Computed values

According to r²SCAN+rVV10, wurtzite Ga0.75Sc0.25N with B on 2.08% of the cation sites (stress-free, one quasi-random Ga35Sc12BN48 cell) (remark: not checked against measurements) has an electromechanical coupling kt² of 7.2 %.

At the DFT (r2SCAN) level, wurtzite AlN with Gd on 16.7% of the cation sites ((0001) film at 0% biaxial strain, one quasi-random Al40Gd8N48 cell) (remark: the same calculation in r2SCAN+rVV10 missed its lab check) shows an electromechanical coupling kt² of 7.2 %.

At the DFT-PBEsol level, wz-Al0.75Sc0.25N alloyed with P at an anion fraction of 8.33% (stress-free, one quasi-random Al36Sc12P4N44 cell) (remark: the same calculation in r2SCAN+rVV10 missed its lab check) shows an electromechanical coupling kt² of 15.4 %.

According to DFT-PBEsol, Ca/Zr co-substituted wurtzite AlN with cation-site fractions of 8.33% Ca and 8.33% Zr ((0001) film at -2% biaxial strain, one quasi-random Al40Ca4Zr4N48 cell) (remark: the same calculation in r2SCAN+rVV10 missed its lab check) has an electromechanical coupling kt² of 5.4 %.